Calculated properties

ordered Pt2AgSe1.5S1.5 (P3m1, No. 156) by DFT (LDA) (remark: doubtful: it includes the strain energy of another functional's geometry) => energy relative to the composition-weighted average of Pt2AgSe3 and Pt2AgS3 in their P-3m1 forms 7.041 meV per atom